r2SCAN+rVV10 predicts that Zr2CBr2 (space group R-3m) has an E_form of -1.46 eV per atom.
r²SCAN gives EuCaSi2N4 (space group I-4) a mean atomic volume of 12.5 Å³ per atom.
r2SCAN+U predicts that Fe4Ag3O8 (space group C2/m) has a mean atomic volume of 13.0 Å³ per atom.
GGA-PBE gives CeB2S (space group P4/mmm) a max. atomic moment of 0.99 μ_B, a magnetisation μ_0M of 0.17 T, an absolute spin polarisation at the Fermi level of 74 % and an energy advantage of parallel spin alignment over the best alternative arrangement of -2 meV per magnetic atom.
r²SCAN gives GaZnMg (space group P4/nmm) a density of 4.99 g/cm3, an energy above the convex hull of competing phases of 26 meV atom⁻¹, a cohesive energy of 2.14 eV per atom and a density of states at the Fermi energy of 0.22 per eV per atom.
GGA-PBE predicts that Al2CO (space group Pna21) has a mean atomic volume of 11.4 Å³ per atom.
r2SCAN+rVV10 gives SnAg2Te3 (space group P-3m1) a density of 7.56 g/cm3, an energy above the convex hull of competing phases of 40 meV atom⁻¹, a cohesive energy of 3.01 eV per atom and a density of states at the Fermi energy of 0.61 per eV per atom.
r2SCAN+U gives NiNd2KO5 (space group Immm) a density of 5.98 g/cm3, an energy above the convex hull of competing phases of 44 meV atom⁻¹ and a density of states at the Fermi energy of 0.31 per eV per atom.
HSE06+D3 gives BiLaO2Se (space group Cmcm) a calculated E_g (direct) of 3.07 eV, a density of 8.28 g/cm3 and an energy above the convex hull of competing phases of -26 meV atom⁻¹.
GGA-PBE gives PtTi (space group Cmcm) a shear elastic modulus of 41.8 GPa and a Young's modulus of 116 GPa.
DD-RSH-CAM with spin-orbit coupling gives Pb2GaBr6Cl (space group P1) a calculated bandgap difference (lowest direct − fundamental, DD-RSH-CAM) of 0.18 eV.
r2SCAN+U gives CoMnO4H (space group P2_1) a mean atomic volume of 7.9 Å³ per atom.